According to DFT (PBEsol), PtNi3GeSi3 in Pm (+3% uniaxial strain along [100]) (remark: doubtful) has a strain energy Es of 6.664 meV/atom.

At the revTPSS level, MgCdSSe in P3m1, #156 (-0.75% biaxial strain in the (0001) plane) shows a strain energy Es of 0.779 meV/atom and an average of the two in-plane principal stresses (tension taken as positive) of -0.590 GPa.

At the MACE-MPA-0 (machine-learned potential) level, NaYBi in I4/mmm (-3% biaxial strain in the (001) plane) shows a strain energy Es of 17.14 meV/atom and an average of the two in-plane principal stresses (tension taken as positive) of -3.385 GPa.

At the PET-OMAD-S (machine-learned potential) level, AlInO3 in P6_3/mmc, #194 (+2% biaxial strain in the (10-10) plane) shows a strain energy Es of 7.941 meV/atom and an average of the two in-plane principal stresses (tension taken as positive) of 5.680 GPa.

According to r2SCAN meta-GGA, IrNb3 in Pm-3n, #223 (-2.4% biaxial strain in the (001) plane) has a strain energy Es of 33.54 meV/atom and an average of the two in-plane principal stresses (tension taken as positive) of -13.23 GPa.

According to SevenNet-0 (machine-learned potential), PbLaScO4 in I4mm (+3% uniaxial strain along [001], other dimensions held) has a strain energy Es of 3.627 meV/atom and an applied uniaxial stress (σ > 0 for tension) of 2.341 GPa.

At the rigid-ion Morse (force field) level, Ti3CaBa2O9 in P4/mmm, #123 (+1.5% biaxial strain in the (001) plane, other dimensions held) shows a strain energy Es of 6.219 meV/atom and an average of the two in-plane principal stresses (tension taken as positive) of 5.142 GPa.

According to MACE-MPA-0 (machine-learned potential), Pb2MgSe2Te in Imm2, #44 (-1.5% biaxial strain in the (010) plane) has a strain energy Es of 4.945 meV/atom and an average of the two in-plane principal stresses (tension taken as positive) of -1.895 GPa.